Computed values

* Tl2Hf5N3(0001) slab [No. 166]: r2SCAN meta-GGA surface energy 1.62 J/m2
* TaMoS4(102) slab [No. 6]: r2SCAN+D4 surface energy 0.63 J/m2
* LaPd2O4(211) slab [No. 88]: r2SCAN meta-GGA surface energy 1.25 J/m2
* La2Pd5Cu5(021) slab [No. 65]: r2SCAN meta-GGA surface energy 1.42 J/m2
* CdSn2As2(0001) slab [No. 166]: r2SCAN+rVV10 surface energy 0.51 J/m2
* Hg7In32MoSe24(-121) slab [No. 1]: r2SCAN+rVV10 surface energy 0.46 J/m2
* ZrTi2O(100) slab [No. 65]: r2SCAN+rVV10 surface energy 2.17 J/m2
* Zr4TiSiSb2(100) slab [No. 140]: r2SCAN+rVV10 surface energy 1.72 J/m2